monoclinic LaZnAl (C2/m)
functional: MS1
density of states N(E) averaged over approximately EF ± 0.2 eV: 0.449 states/eV per atom

hexagonal MoPt3Ni3 (P63/m), (0001) face, film thickness 4.3 Å
functional: HSE06
density of states N(E) averaged over approximately EF ± 0.2 eV: 0.663 states/eV per atom

monoclinic Sr2Zr3O8 (C2/m), (110) face, film thickness 11.2 Å
functional: HISS
calculated minimum direct band gap: 6.065 eV

moncheite (platinum ditelluride), Ge atom occupying a Te lattice site, 1 out of 18
functional: SCAN+rVV10
density of states N(E) averaged over approximately EF ± 0.4 eV: 0.345 states/eV per atom

orthorhombic Sn2GeSi (I212121), Sb atom occupying a Sn lattice site (next to 2 Ge and 2 Sn), 1 out of 16
functional: BLYP
remark: doubtful: it includes the strain energy of another functional's geometry
substitutional energy: 0.07 eV

orthorhombic MgRh2Si (Cmcm)
functional: PBEsol
density of states N(E) averaged over approximately EF ± 0.2 eV: 0.498 states/eV per atom
polycrystalline shear modulus in the Voigt-Reuss-Hill approximation: 72.22 GPa
modulus of elasticity (Hill average): 187.5 GPa
Poisson's ratio νH in the Hill approximation: 0.298
polycrystalline P-wave velocity: 5.747 km s⁻¹
polycrystalline transverse sound velocity: 3.081 km s⁻¹

tetragonal In4GaAsSb4 (I-4m2), (100) face, film thickness 6.7 Å
functional: BEEF-vdW
valence band maximum below the vacuum level: 4.76 eV

tetragonal Cr3Al4 (I4/mmm), neutral vacancy on the Cr sublattice (8-fold site), Cr-rich limit, 35-atom supercell
functional: rVV10
remark: doubtful: it includes the strain energy of another functional's geometry
defect formation enthalpy ΔHf: 1.05 eV

trigonal In3GaAl4P8 (P3m1)
functional: HSE06
calculated max. energy gap near EF: 1.673 eV
calculated occupied-unoccupied gap: 1.673 eV

ScAlTiO5 (Cmc21), S substituting for O (site 4 of 5), 1 in 30
functional: r²SCAN
substitutional energy: 3.77 eV

orthorhombic Hg2ZnS3 (Cmc21), (010) face, film thickness 7.0 Å
functional: HSE06
calculated minimum direct band gap: 2.029 eV

Mg2C (Fm-3m)
functional: BEEF-vdW
average volume per atom: 13.6 A^3/atom